DFT results

Compound  Symmetry  System  Functional  E_vac − E_VBM [eV]
hexagonal CsY₂TlSe₄  P-6m2  (11-20) surface, 6.2 Å film  optPBE-vdW  4.26
hexagonal InAl₂P₂As  P6₃mc  (10-10) surface, 6.9 Å film  GGA-PBEsol  4.97
Pb4Se3Te  Imm2  (100) surface, 12.4 Å film  GGA-PBEsol  4.43
tetragonal beryllium diphosphide  P4₁2₁2  (001) surface, 17.0 Å film  GGA-PBEsol  5.39